Simulation summary

r²SCAN predicts that Be₂Ni (Cmcm, #63) has an energy of formation of -0.3 eV/atom.
r2SCAN+rVV10 gives GaCu₃Te₄ (I4̄2m, #121) an energy of formation of -0.2 eV/atom.
r²SCAN predicts that CsRuO₆Cl (R3̄m, #166) has an energy of formation of -0.7 eV/atom.
r²SCAN predicts that Sr2Cu2IrO5 (Pnnm) has an energy of formation of -1.6 eV/atom.
r2SCAN+rVV10 gives Pt₂HfMgSb₂ (I4̄2d, #122) an energy of formation of -0.9 eV/atom.
r2SCAN+rVV10 gives CoAg₄S₃ (P2₁/c, #14) an energy of formation of -0.2 eV/atom.
r²SCAN gives MoDy₂O₅ (C2/m, #12) an energy of formation of -3.3 eV/atom.
r²SCAN gives CsPO₃ (caesium metaphosphate) (Cmce, #64) an energy of formation of -2.4 eV/atom. Experimentally, CsPO3 (phase not stated) has a formation enthalpy of -296.7 kcal/mol, or -2.573 eV/atom (298 K).
r²SCAN predicts that TiO₂ (titanium(IV) oxide) (C2/c, #15) has an energy of formation of -3.2 eV/atom. Experimentally, TiO2 (phase not stated) has a formation enthalpy of -938.7 kJ/mol (298 K).
r2SCAN+rVV10 predicts that ZrAu2AsP (P4/nmm) has an energy of formation of -0.5 eV/atom.
r²SCAN predicts that YCe₂LaO₆ (P3m1, #156) has an energy of formation of -3.7 eV/atom.
r²SCAN gives Cr₄CuGdS₈ (F4̄3m, #216) an energy of formation of -1.1 eV/atom.
r²SCAN gives LaSr₂Si (Cmcm, #63) an energy of formation of -0.4 eV/atom.
r²SCAN gives Al₉Ga₆RuSc₁₆ (Fm3̄m, #225) an energy of formation of -0.5 eV/atom.
r²SCAN gives Sc₂Zn₃N₄ (R3̄m, #166) an energy of formation of -1.0 eV/atom.
r²SCAN predicts that W₄B (Cmcm, #63) has an energy of formation of -0.1 eV/atom.
PBEsol gives CrCoAl2 (P4/mmm) an energy of formation of -0.3 eV/atom.
r2SCAN+U gives CrNa₄F₆ (P4/mmm, #123) an energy of formation of -2.6 eV/atom.
r²SCAN predicts that Mo₅MnTbS₈ (P1, #1) has an energy of formation of -1.0 eV/atom.
r2SCAN+rVV10 predicts that IrInFeS₅ (C2/m, #12) has an energy of formation of -0.5 eV/atom.
r²SCAN predicts that Cu2Ga5O2N (Cmm2) has an energy of formation of -0.7 eV/atom.
r²SCAN gives CuYCaO₃ (P2₁/c, #14) an energy of formation of -2.8 eV/atom.
r2SCAN+U gives AlCoO₃ (P2₁/c, #14) (without spin polarization) an energy of formation of -2.1 eV/atom.
r²SCAN gives Cr₂ScLiSi₂ (P4mm, #99) an energy of formation of -0.3 eV/atom.